Calculated properties

PET-OMat-S (machine-learned potential) gives Ga4N2PAs [P3m1] (P3m1 order with 20% unlike pairs) a volume of 16.7 Å³/atom. DFT-r2SCAN gives Mn2Fe5Co3 [P2/m, No. 10] a density of states within about 0.2 eV of the Fermi level of 0.930 states/eV per atom, a spin polarisation near the Fermi level of -32.28 % and a largest spin moment on one atom of 2.803 μB. DFT-r2SCAN gives bcc Cu a density of states within about 0.2 eV of the Fermi level of 0.294 states/eV per atom, a mean Fermi velocity of 11.37 10⁵ m/s and an energy relative to the fcc structure of 30.61 meV/atom. DFT-r2SCAN predicts that CoOF [P41212, No. 92] (all spins aligned parallel) has a density of states within about 0.4 eV of the Fermi level of 0.329 states/eV per atom, a spin polarisation near the Fermi level of -37.01 % and a largest spin moment on one atom of 1.697 μB. r²SCAN+D3(BJ) predicts that C3H5N9 [P-1, No. 2] (pressurized to 3 GPa) (remark: doubtful) has a hole mass (harmonic mean over directions) of 4.421 m_e. DFT-r2SCAN gives La2AlInO6 [R-3, No. 148] an onset of strong absorption (10 per μm) of 5.283 eV, a reflectance at 589 nm of 12.98 %, a refractive index at 589 nm of 2.127, an extinction coefficient at 589 nm of 0.000, a refractive index at 193 nm of 2.481 and an extinction coefficient at 193 nm of 0.998. DFT-HSE06 gives monoclinic BaBiO3 [C2/m, No. 12] a calculated smallest direct gap of 1.994 eV. HSE06+D3 gives InGaCl6 [C2, No. 5] a density of 3.202 g/cm³, a mean distance to the nearest neighbour of 2.393 Å, a lattice constant a of 6.265 Å, a lattice constant b of 10.85 Å, a lattice constant c of 6.398 Å and a β of the conventional cell of 108.6 °. DFT-r2SCAN predicts that Ti3RhCo4Ir4 [P2/m, No. 10] has a formation energy of -0.52 eV/atom. PBEsol+D3(BJ) gives Zn3STe2 [C222, No. 21] (remark: doubtful: the gap is so narrow that the bands may be inverted) a hole mass (harmonic mean over directions) of 0.339 m_e. PBEsol+DMFT gives CaMg2Co [Cmcm, No. 63] (cell parameters taken from CaMg2Ir) a calculated band gap of 0.00 eV. DD-RSH-CAM gives Cs3RhF6 [R-3, No. 148] a calculated smallest direct gap of 9.067 eV.